DFT results

an O vacancy with added H near the interface of amorphous Al2O3 on amorphous SiO2, 1.2 Å into the amorphous Al2O3 from interface 2; HISS (remark: one site in one model; shallow levels aren't counted; the passivant doesn't stay bonded at the defect; includes a wider rearrangement of the stack); preferred charge state for a Fermi level at the valence band top of amorphous Al2O3 3 e; equilibrium defect charge in the n-type limit, EF = EC of amorphous Al2O3 -1 e